Calculated properties

| Crystal | Space group | Case | Functional | Remark | Result |
|---|---|---|---|---|---|
| monoclinic Ta2VMn | P2/m, No. 10 | (001) plane strained biaxially by +2% | revPBE | - | electronic density of states near the Fermi level (within about 0.2 eV) 0.996 states/eV per atom; average Fermi velocity 3.651 10⁵ m/s |
| rhombohedral lead zirconate titanate 50/50 (Pb2ZrTiO6) | R3m, No. 160 | - | r²SCAN | doubtful: it includes the strain energy of another functional's geometry | energy difference ΔE with respect to the Pmm2 phase 0.98 meV atom⁻¹ |
| orthorhombic Sn3GeO8 | Pmmm, No. 47 | - | r²SCAN | - | cell volume per atom 11 Å3/atom |
| hexagonal TaWMoAs3 | P-6m2, No. 187 | - | PET-OMAD-S (machine-learned potential) | - | bulk modulus 190 GPa |